Cu5In [Cmmm] / r2SCAN / worst-axis ρ<sub>0λ</sub>: 7.86 ×10⁻¹⁶ Ω m²
tetragonal La<sub>2</sub>PdCuAs<sub>2</sub>O<sub>2</sub> [No. 115] / r2SCAN / worst-axis ρ<sub>0λ</sub>: 389 ×10⁻¹⁶ Ω m²
orthorhombic NiPdGa [No. 62] / r2SCAN / worst-axis ρ<sub>0λ</sub>: 23.3 ×10⁻¹⁶ Ω m²
monoclinic Ca<sub>2</sub>Fe<sub>2</sub>CP<sub>2</sub> [No. 12] / r2SCAN / worst-axis ρ<sub>0λ</sub>: 318 ×10⁻¹⁶ Ω m²
hexagonal Zr<sub>6</sub>Ga<sub>2</sub>Al [No. 189] / r2SCAN / worst-axis ρ<sub>0λ</sub>: 46.7 ×10⁻¹⁶ Ω m²
NiIr [R-3m] / r2SCAN / worst-axis ρ<sub>0λ</sub>: 8.02 ×10⁻¹⁶ Ω m²
monoclinic La<sub>4</sub>RhIrSe<sub>2</sub> [No. 10] / r²SCAN+rVV10 / worst-axis ρ<sub>0λ</sub>: 20.8 ×10⁻¹⁶ Ω m²
MgAu4Ga [Cmmm] / r2SCAN / worst-axis ρ<sub>0λ</sub>: 12.1 ×10⁻¹⁶ Ω m²
tetragonal La<sub>7</sub>GeBi<sub>2</sub>N<sub>2</sub> [No. 139] / r²SCAN+rVV10 / worst-axis ρ<sub>0λ</sub>: 75.6 ×10⁻¹⁶ Ω m²
rhombohedral LaY<sub>3</sub>Rh<sub>4</sub> [No. 166] / r2SCAN / worst-axis ρ<sub>0λ</sub>: 16.9 ×10⁻¹⁶ Ω m²
PrCuGa3 [I4mm] / r2SCAN / worst-axis ρ<sub>0λ</sub>: 21.5 ×10⁻¹⁶ Ω m²
monoclinic Ta<sub>2</sub>NbSe<sub>4</sub> [No. 12] / r2SCAN / worst-axis ρ<sub>0λ</sub>: 78.6 ×10⁻¹⁶ Ω m²
tetragonal Sr<sub>2</sub>Cu<sub>4</sub>GeAs<sub>3</sub> [No. 115] / r2SCAN / worst-axis ρ<sub>0λ</sub>: 43.1 ×10⁻¹⁶ Ω m²
tetragonal La<sub>2</sub>Ag<sub>3</sub>InGa<sub>4</sub> [No. 115] / r2SCAN / worst-axis ρ<sub>0λ</sub>: 28.3 ×10⁻¹⁶ Ω m²
tetragonal ScNi<sub>2</sub>RhB [No. 123] / r2SCAN / worst-axis ρ<sub>0λ</sub>: 12.8 ×10⁻¹⁶ Ω m²
orthorhombic YSc<sub>2</sub>Ru [No. 63] / r2SCAN / worst-axis ρ<sub>0λ</sub>: 37.5 ×10⁻¹⁶ Ω m² / charge-current spin polarization P<sub>j</sub>: 20 %